First-principles data

r²SCAN gives a (0 1 1)-oriented surface of Al$_{5}$V$_{6}$Zn [Immm] (outermost layer V, subsurface Al and V) a vacuum work function of 3.85 eV.